Simulation summary

crystal; space group; theory; cell volume per atom [Å³/atom]
Cu₁₄IrNi; Amm2, No. 38; r2SCAN; 11.6
AlNiIO₆; P4₂nm, No. 102; r2SCAN; 10.0
Pt₄MgY₂Ge₃; P4̄m2, No. 115; r2SCAN; 18.5
InCuNiTi; F4̄3m, No. 216; r2SCAN; 14.4
NpBi₂CaO₈; Cmmm, No. 65; r2SCAN; 15.1
PdTcF6; R-3; r2SCAN; 13.4
Mg₃CaBa₂; P4/mmm, No. 123; r2SCAN; 38.1
Bi₂La₃Te; Immm, No. 71; r2SCAN+rVV10; 35.5
Ta4Fe7Si6; Im-3m; r2SCAN; 12.7
La3Pt4As4; Immm; r2SCAN; 21.4
CaRh6Sb4; P-6m2; r2SCAN; 18.1
Ga₅IrZr; P4/mmm, No. 123; r2SCAN; 17.0